Computed values

## GeSi3O8 in Pmmm
SCAN results
electron effective mass: 0.43 mₑ

## InGaAl₂AsP₂Sb in Pm, no. 6
MS2 results
electron effective mass: 0.18 mₑ

## TiO$_{2}$ in P3$_{2}$21, #154, (0001) plane strained biaxially by +1.6%
GFN1-xTB (tight binding) results
electron effective mass: 2.00 mₑ
observed: unstrained TiO2 (anatase, I41/amd): electron mass 1 m_e (single crystal)

## LiIn$_{5}$Te$_{8}$ in C2, #5
DFT (PBEsol) results
electron effective mass: 0.09 mₑ

## Y$_{2}$CdSe$_{4}$ in Fd$\bar{3}$m, #227, under an applied pressure of 0.5 GPa
DFT-LDA results
electron effective mass: 0.13 mₑ

## SbI$_{3}$ in P6$_{3}$, #173, ε = -3.6% along [11$\bar{2}$0], all other strain components zero
DFT-LDA results
remark: doubtful
electron effective mass: 0.47 mₑ

## LaLuO$_{3}$ in P3m1, #156
DFT (PBE) results
remark: doubtful
electron effective mass: 1.21 mₑ

## HfGeO4 in P-421m
DFT (PBE) results
electron effective mass: 0.40 mₑ